* (10-10) Cd1 Mg17 S18 Se18 Zn18 surface in P3m1: r²SCAN specific surface energy 0.49 J m-2
* B2 Be1 Co2 in P4/mbm: r²SCAN volume 7.7 Å³/atom
* La2 O7 Pd2 in Fd-3m: r2SCAN+rVV10 magnetic moment per atom 0.00 Bohr magnetons per atom
* Ag5 Sb1 in Cmmm: r2SCAN+rVV10 volumetric mass density 10.02 g/cm3, energy above the convex hull of competing phases 33 meV atom⁻¹, energy of cohesion 3.07 eV per atom, N(EF) 0.27 per eV per atom